Calculations on the dissociation of SiOC(CH3)(CHC(CH3)(O))* into acac* and Si* on Rh(111) (acac: acetylacetonate) with harmonic transition-state theory on r2SCAN+rVV10//rev-vdW-DF2 (remark: the same calculation in rev-vdW-DF2 missed its lab check on barriers; the slab's lower magnetic state isn't used) yield a log₁₀ of the forward rate constant k_f (s⁻¹) at 200 °C of 3.8, a log₁₀ of the forward rate constant k_f (s⁻¹) at 300 °C of 5.5, a log₁₀ of the forward rate constant k_f (s⁻¹) at 400 °C of 6.7 and a log10 of the backward rate constant in site⁻¹ s⁻¹ at 300 °C and unit coverages of 7.9.
With harmonic transition-state theory on RPBE//rev-vdW-DF2, we obtain for the surface reaction RuO3(OH)_ads → RuO3_ads + OH_ads over Ru(0001) a log₁₀ of the forward rate constant k_f (s⁻¹) at 200 °C of 13.0, a log₁₀ of the forward rate constant k_f (s⁻¹) at 300 °C of 13.1, a log₁₀ of the forward rate constant k_f (s⁻¹) at 400 °C of 13.1 and a log10 of the backward rate constant in site⁻¹ s⁻¹ at 300 °C and unit coverages of 6.3.
Calculations on Si2H6* → SiH3SiH2* + H* on Mo(110) precovered with 10.7 F/nm² (supercell area of 1.12 nm²) with harmonic transition-state theory on r2SCAN+rVV10//rev-vdW-DF2 (remark: the same calculation in rev-vdW-DF2 missed its lab check on clean surfaces' barriers; the layer rearranges into a higher form than its reference, and a lower one may exist; an adsorbed state may be short-lived; it may split as it lands; the layer has a lower arrangement that the search missed) yield a log₁₀ of the forward rate constant k_f (s⁻¹) at 200 °C of 11.8, a log₁₀ of the forward rate constant k_f (s⁻¹) at 300 °C of 11.9 and a log₁₀ of the forward rate constant k_f (s⁻¹) at 400 °C of 11.9.
Calculations on the step Ir(CH2CHCH2)* + O* ⟶ CH2CH(CH2)O* + Ir* on the Ir(111) slab with harmonic transition-state theory on rev-vdW-DF2 (remark: this method missed its lab check on barriers; the saddle is only one stage's, and another may be higher; DFT didn't follow the whole path) yield a log10(k_f/s⁻¹) at 200 °C, per site at unit coverages of -5.4, a log10(k_f/s⁻¹) at 300 °C, per site at unit coverages of -2.3, a log10(k_f/s⁻¹) at 400 °C, per site at unit coverages of -0.2 and a log10 of the backward rate constant in site⁻¹ s⁻¹ at 300 °C and unit coverages of 7.7.